SnNi2Lu6 in Immm, orthorhombic / DFT-r2SCAN / spectral extent of optical hyperbolicity 0.00 eV / average imaginary part of the interband relative permittivity (800–2500 nm) 41
Hf4GaS8 in R-3m, rhombohedral / DFT-r2SCAN / spectral extent of optical hyperbolicity 0.68 eV / average imaginary part of the interband relative permittivity (800–2500 nm) 0.52
palladium cobaltate delafossite / r2SCAN+U / spectral extent of optical hyperbolicity 0.62 eV / average imaginary part of the interband relative permittivity (800–2500 nm) 3.5
Ga2In2Pd3 in Immm, orthorhombic / DFT-r2SCAN / spectral extent of optical hyperbolicity 0.00 eV / average imaginary part of the interband relative permittivity (800–2500 nm) 23
AlMgCa in Amm2, orthorhombic / DFT-r2SCAN / spectral extent of optical hyperbolicity 0.00 eV / average imaginary part of the interband relative permittivity (800–2500 nm) 52
Zn2Pd4La3 in C2/m, monoclinic / DFT-r2SCAN / spectral extent of optical hyperbolicity 0.00 eV / average imaginary part of the interband relative permittivity (800–2500 nm) 43
Ga2Zn2ScTh in P-3m1, trigonal / DFT-r2SCAN / spectral extent of optical hyperbolicity 0.00 eV / average imaginary part of the interband relative permittivity (800–2500 nm) 32
IrMg4Ge in C2/c, monoclinic / DFT-r2SCAN / spectral extent of optical hyperbolicity 0.00 eV / average imaginary part of the interband relative permittivity (800–2500 nm) 27
Be2Nb3 in P4/mbm, tetragonal / DFT-r2SCAN / spectral extent of optical hyperbolicity 0.00 eV / average imaginary part of the interband relative permittivity (800–2500 nm) 44
Mn2CoSr3O9 in C2/m, monoclinic / r2SCAN+U / spectral extent of optical hyperbolicity 0.00 eV / average imaginary part of the interband relative permittivity (800–2500 nm) 1.5
BiPd2Mg2 in P4/mbm, tetragonal / DFT-r2SCAN / spectral extent of optical hyperbolicity 0.00 eV / average imaginary part of the interband relative permittivity (800–2500 nm) 44
Ca3ScPd4 in P4/mmm / DFT-r2SCAN / spectral extent of optical hyperbolicity 0.00 eV / average imaginary part of the interband relative permittivity (800–2500 nm) 39